Simulation summary

According to HSE06@PBE, Mg₂ZnO₃ (P-3m1) (uniaxially strained by -3% along [0001]) has a computed E_g of 5.17 eV.
According to PW91, CoPt2Ni3Si6 (P4mm) (+1% biaxial strain in the (001) plane, other dimensions held) has a computed E_g of 0.00 eV.